Calculated properties

1. fcc Ag, (110) surface, 11.7 Å thick: GGA-PBE work function 4.2 eV [experiment: work function 4.52 eV (single crystal, (110) face, photoelectric)]
2. PtNi3 (#12), (100) surface, 12.7 Å thick: GGA-PBE work function 5.2 eV
3. Ti3NbN4 (#123), (110) surface, 4.3 Å thick: GGA-PBE work function 2.8 eV
4. MnFePtNi (#99), (110) surface, 11.4 Å thick: r²SCAN work function 4.6 eV
5. Au3Cu, (111)-cut slab, ≈9 Å thick, Au → Mg substitution at the outermost Au sites: optB86b-vdW work function 4.2 eV
6. Pt3Au2Ag (#38), (010) surface, 8.3 Å thick: r2SCAN+D3(BJ) work function 4.9 eV
7. Bi2Sb4Te9, neutral antimony on the tellurium site (site 3 of 9) in a sheet, 30-atom supercell: PBE+D3(BJ) work function 5.0 eV
8. PtNiSi2 (#31), (100) surface, 7.0 Å thick: GGA-PBE work function 4.8 eV